DFT results

revTPSS predicts that the (100) surface of ordered AlAs₀.₅Sb₀.₅ (P-4m2) (d_slab = 19.1 Å) (remark: doubtful: it includes the strain energy of another functional's geometry) has a surface energy per unit area of 0.6 J/m2.
DFT (PBEsol) predicts that the (110) surface of Ga₂ScZr (Pmmm) (d_slab = 9.6 Å) has a surface energy per unit area of 1.4 J/m2.
SevenNet-l3i5 (machine-learned potential) gives the (101) surface of BW₂ (I4/mcm) (d_slab = 9.1 Å) a surface energy per unit area of 3.7 J/m2.
DFT (PBE) gives the (100) surface of AuPd (P4/nmm) (d_slab = 8.6 Å) a surface energy per unit area of 1.3 J/m2.
DFT (PBEsol) gives the (11-20) surface of CdGe₂Li₂Sn (R3m) (d_slab = 6.7 Å) a surface energy per unit area of 0.6 J/m2.
PET-MAD-S 1.6 (machine-learned potential) gives the (10-10) surface of N₃V₂Zr (P-3m1) (d_slab = 7.8 Å) a surface energy per unit area of 2.2 J/m2.
DFT (PBEsol) predicts that the (11-20) surface of HfZrN2 (P-6m2) (9.4 Å film) has a surface energy per unit area of 2.8 J/m2.
DFT (r2SCAN) predicts that the (110) surface of Heusler AlNbNi₂ (d_slab = 4.2 Å) has a surface energy per unit area of 2.1 J/m2.
DFT (PBEsol) predicts that the (010) surface of Mo₂NbW (Cmmm) (d_slab = 6.7 Å) has a surface energy per unit area of 3.2 J/m2.
PET-OMat-S (machine-learned potential) predicts that the (11-20) surface of AuGeLu (P6₃mc) (d_slab = 4.3 Å) has a surface energy per unit area of 1.1 J/m2.
DFT (r2SCAN) predicts that the (110) surface of rock-salt CZr (Fm-3m) (d_slab = 6.6 Å) has a surface energy per unit area of 3.3 J/m2. When CZr (Fm-3m) is measured, the mean surface energy is 0.9 J/m².
WC gives the (100) surface of HfNi2Si2 (I4/mmm) (7.4 Å film) (remark: doubtful: it includes the strain energy of another functional's geometry) a surface energy per unit area of 2.5 J/m2.
DFT (PBEsol) gives the (001) surface of CHfN₂Ti₂ (Immm) (d_slab = 13.9 Å) (remark: doubtful: it includes the strain energy of another functional's geometry) a surface energy per unit area of 2.9 J/m2.
PBE+D3(BJ) gives the (010) surface of GeN₂OSi (Cc) (d_slab = 11.2 Å) (remark: doubtful: it includes the strain energy of another functional's geometry) a surface energy per unit area of 2.0 J/m2.
PET-OMat-S (machine-learned potential) predicts that the (100) surface of O₄SnV (Cmmm) (d_slab = 6.5 Å) has a surface energy per unit area of 0.8 J/m2.
DFT (PBEsol) gives the (010) surface of ordered W₀.₅Mo₀.₅Si₂ (Cmmm) (d_slab = 7.9 Å) (remark: doubtful: it includes the strain energy of another functional's geometry) a surface energy per unit area of 2.6 J/m2.